Within PBEsol, HfSiC₂ (#156) (uniaxial strain ε = +1% along [11̄00]) is found to have an E_strained − E_unstrained of 0.717 meV atom⁻¹ and a longitudinal stress in uniaxial tension (+) or compression (−) of 2.016 GPa.